Simulation summary

| formula | space group | system | theory | remark | result |
|---|---|---|---|---|---|
| the gas-phase ion-pair formation e⁻ + Si(tBu)Cl2 → Si(tBu)Cl⁺ + Cl⁻ + e⁻ | - | - | ωB97M-V//ωB97X-D3(BJ) | not checked against measurements | thermodynamic threshold energy at 0 K 7.77 eV |
| Ca2Ag7 | Cmcm, no. 63 | r2SCAN structure, axes b < a < c | LAK | - | ρ₀λ product along a (constant mean free path approximation) 17.1 ×10⁻¹⁶ Ω m²; b-axis ρ₀λ figure of merit in the constant-mean-free-path approximation 17.1 ×10⁻¹⁶ Ω m²; (ρ₀λ)_c, constant mean free path 15.1 ×10⁻¹⁶ Ω m²; resistivity scaling figure of merit ρλ (constant-λ approximation, from orientation-averaged σ) 16.4 ×10⁻¹⁶ Ω m² |
| an extra Cu atom in phosphosilicate glass with one P to eight Si | - | charge 0, mean over cells' lowest sites | r2SCAN+rVV10 on r2SCAN geometries | not checked against measurements; the glass is a bond-switching model | solution energy relative to bulk Cu 2.86 eV; insertion energy relative to an isolated Cu atom -1.28 eV |
| production of OH⁻ plus SiH(OH)2 by dissociative attachment of a free electron to vapor-phase SiH(OH)3 | - | - | r2SCAN-D4//ωB97X-D3(BJ) | not checked against measurements | thermodynamic threshold energy at 0 K 3.92 eV |
| Si(110), with one H on each top Si atom | - | etch step (*Si)SiF3 + HF(g) + NH3(g) → *SiH + NH3(g) + SiF4(g) (HF breaking the last Si-Si back bond, with NH3 as the proton's relay; once the site has reacted with 2 HF), 1.25 nm² cell | r2SCAN+rVV10 | - | zero-point correction to the activation barrier (from an intermediate) -0.02 eV; zero-point vibrational energy (ZPVE) contribution to the transition state energy relative to isolated reactants 0.14 eV; zero-point energy correction to the co-adsorption energy of the two reactant molecules 0.15 eV |
| α-quartz silica | - | Zn at the Si position (Zn_Si), with the pure elements as reservoirs | r2SCAN with HSE06 band edges + a polaron self-interaction correction | not converged with the cell's size; not checked against measurements | defect formation energy at mid-gap 7.29 eV; most stable charge state with the Fermi level at midgap -1 e |
| reaction [WO2F2(OH)(H2O)]⁻ + HF ⇌ [WO2F3(H2O)]⁻ + H2O in aqueous solution | - | - | r2SCAN-D4/SMD//B3LYP-D4 with no outer waters | not checked against measurements, and ωB97M-V/SMD's mean absolute error on binding constants is 8.1 log units | log K value for the reaction at 25 °C 7.0 |
| the gas-phase reaction ZrCp2H2 → ZrCp2H + H | - | - | PBE0-D3(BJ) | - | Zr-L bond length in the reactant (L = leaving ligand, bound through H) 1.861 angstrom; cumulative Wiberg-Mayer bond order of the leaving ligand to the remaining fragment 0.81; relaxed bond stiffness (inverse compliance) of the bond being cleaved 147 N/m; Bader charge of the leaving ligand in the reactant -0.52 e; electronic bond dissociation energy without fragment relaxation 301 kJ mol⁻¹ |
| bare α-Al2O3(0001) | - | ordered monolayer of the carboxylic acid C13H23F3O2 (R-COOH → RCOO* + H*, R = 12,12,12-trifluorododecyl, H* on a surface anion), 3.41 molecules per nm², 2 per cell | r2SCAN+rVV10 on rev-vdW-DF2 geometries | this kind of calculation missed its lab check; such changes were mostly too negative | work function shift ΔΦ on coating (vacuum-level step, excluding band bending) 0.49 eV |
| Al2O3 on In-terminated InP(001) | - | mean line of the regular In atoms inside the InP in a stack | r2SCAN ΔSCF on HSE06 geometries | one small model of the interface | In 3d binding energy relative to gas-phase InCl3 (solid referenced to the InP valence band maximum, gas to the vacuum level) -9.52 eV |
| pristine surface of amorphous InGaZnO4 | - | surface O atom (bonded to H, Ga and In; level with the adsorbate-free surface's top heavy atom) beside reacted HCOOH (split into CHO2 (on In and Zn) and H (on O)), coverage 0.86 per nm² | HSE06 ΔSCF on r2SCAN+rVV10 geometries | its lab check passed, but had no case like this; one small patch, and a learned potential made the glass; other products may be lower | O 1s BE (vs. E_vac of the adsorbate-free surface, one-point calibration to experiment) 538.74 eV; O 1s chemical shift referenced to the substrate's own O 1s line 2.69 eV |
| Ti-substituted Pca2₁ Hf0.5Zr0.5O2, 12.5% of cation sites | - | (001) film at 0% biaxial strain, one quasi-random Hf14Zr14Ti4O64 cell, single domain, axis 1 the long one and 3 along the polarization as counted from fluorite | DFT (PBEsol) | not checked against measurements | elastic modulus C11 293 GPa; elastic modulus C22 365 GPa; elastic modulus C33 355 GPa; elastic modulus C23 110 GPa; elastic modulus C13 71 GPa; elastic modulus C12 106 GPa |
| free-standing (100) film of 6 cation layers cut from body-centred tetragonal (P42/mnm) GaN | - | indexed on a 5.5 × 5.5 × 3.2 Å cell, 2×1 cell, with 2 HF taken up on each face per 35 Å² cell | r2SCAN+rVV10 | not checked against measurements | deviation of the cation interplanar spacing d_1,2 from its bulk value (planes indexed from the surface, averaged over the two film surfaces) 1.1 %; deviation of the cation interplanar spacing d_2,3 from its bulk value (planes indexed from the surface, averaged over the two film surfaces) 0.2 %; deviation of the cation interplanar spacing d_3,4 from its bulk value (planes indexed from the surface, averaged over the two film surfaces) 0.0 % |
| CoH on Co(0001) | - | - | r2SCAN+rVV10//rev-vdW-DF2 | the same calculation in rev-vdW-DF2 missed its lab check; some starts fell apart, so it may be short-lived | energy of formation from Co(s) and H2(g) 0.65 eV |
| SiHCH3(a) → SiCH3(a) + H(a) on the Mo(110) facet | - | - | RPBE//rev-vdW-DF2 | not checked against measurements | reaction energy E_rxn, non-interacting separate adsorbates -0.37 eV |
| gallium arsenide | F-43m, no. 216 | glide on (111) with slip vector 1/6[11-2], in the glide set, under 3% tensile strain along the plane's normal, counting the work against that constant stress | DFT (r2SCAN) | - | length of the slip vector, b 2.314 angstrom |
| gas-phase dissociative ionization e⁻ + InMeI2 → InMeI⁺ + I + 2 e⁻ | - | - | r2SCAN-D4//ωB97X-D3(BJ) | not checked against measurements | thermodynamic threshold energy at 0 K 9.53 eV |
| (001)-(2×1) surface of Si0.25Ge0.75, hydrogen-terminated away from the reaction site | - | reaction Cl* + H* → HCl(g) (recombinative desorption) at the two atoms of one dimer (Si-Cl and Si-H), 2.51 nm² cell | HSE06-D3(BJ)//r2SCAN+rVV10 with a ωB97M-V cluster correction | r2SCAN+rVV10 missed its lab check on barriers; one random arrangement of the alloy | activation energy 2.83 eV; E_a,rev (from adsorbed products) -0.03 eV; effective energy barrier including the desorption step (largest climb from any state to any later state) 3.09 eV |
| amorphous Ga-Zn oxide (Ga:Zn = 5:1) | - | O atom (neighbours Ga at 1.87 Å (which has 3 O), Ga at 1.88 Å (5 O), Ga at 1.95 Å (5 O); 2.82 Å from the defect) at an O vacancy holding one H (charge 0; as H on metal; the missing O was bonded to 3 Ga; nearest metals Ga at 1.7 Å, Ga at 1.8 Å, Ga at 2.0 Å, Ga at 3.2 Å and Ga at 3.5 Å) | HSE06 on r2SCAN geometries | not checked against measurements; a learned potential made the glass; this form is never the stable one in HSE06 | ¹⁷O a_iso -81.2 MHz; principal ¹⁷O hyperfine coupling constant of smallest magnitude -73.3 MHz; principal ¹⁷O HFCC (middle in magnitude) -73.7 MHz; ¹⁷O hyperfine coupling A_zz (largest-magnitude principal value) -96.7 MHz |
| Os | P63/mmc | Ni on Os's site at the I2 stacking fault on (0001) | DFT (r2SCAN) | this method missed its lab check; the reference site may not be converged | change in fault energy per 1% of sites, estimated for a dilute random solid solution -18.1 mJ/m² |
| fluorinated (-111) surface of monoclinic HfO2 with 18.3 F atoms per nm² | - | ligand transfer F* + Sn(acac)2 → acac* + SnF(acac), which hands acac to a top Hf atom (originally bonded to 5 F and 3 O), 1.31 nm² cell | rev-vdW-DF2//r2SCAN+rVV10 | not checked against measurements; the starting site has a lower form; the surface is metastable, as it has a lower form | reactant adsorption energy before reaction (negative means binding) -0.64 eV; ΔE_rxn (separated reactants → separated products) -0.59 eV; reaction energy from the separated reactants to the adsorbed products, before desorption -1.89 eV; energy to desorb the gaseous product 1.30 eV |
| beta-Si3N4 (0001) surface, 6.0 NH2/nm² + 6.0 NH/nm² | - | reaction N-H* + Si2Cl6 → N-SiCl3* + SiHCl3 (first ligand exchange; SiCl3 = trichlorosilyl), 1.50 nm² cell | r2SCAN+rVV10 | this method missed its lab check on barriers; a higher saddle may lie on the way | energy of the transition state above the separated reactants 0.42 eV; E_a,rev (from adsorbed products) 2.14 eV |
| the reaction TiBr4* → TiBr3* + Br* on Si-terminated C54-TiSi2(111) precovered with 8.8 Br per nm² | - | 1.36 nm² cell | harmonic transition-state theory on RPBE//rev-vdW-DF2 | the layer has a lower arrangement that the search missed; the barrier may be too high, as the path starts above the reactants' lowest state; the surface itself rearranges; the layer rearranges into a higher form than its reference, and a lower one may exist; the search may have missed a lower arrangement of the layer; may include a further rebuilding of the surface; the layer is metastable; DFT didn't follow the whole path; may be too fast, as any rise to the separated fragments isn't counted | log₁₀ of the reaction probability per gas-surface collision at 300 °C, without blocking by the layer -41.4 |
| oxygen vacancy near the a-Al2O3/a-InGaZnO4 interface | - | 2.4 Å into the amorphous InGaZnO4 from interface 1, total charge +2, reaction: H in the O vacancy + H on a nearby anion → the vacancy + H2 | r2SCAN + transition-state theory with a kT/h prefactor | one path at one site in one model; the reactants have a lower arrangement; not checked against measurements | log10(k_forward [s⁻¹]), ZPE included, at 125 °C 2.8; log10(k_forward [s⁻¹]), ZPE included, at 400 °C 7.2 |